Computed values

When an O atom (bonded to 1 Ga and 3 Zn at 1.83 to 2.13 Å) in InGaZnO4 in the amorphous state (non-defective cell, melt-quench realization 5) is calculated with LAK on r2SCAN geometries (remark: such values missed their lab check; a learned potential made the glass), the ¹⁷O quadrupole coupling C_Q (eQV_zz/h) is -3.85 MHz.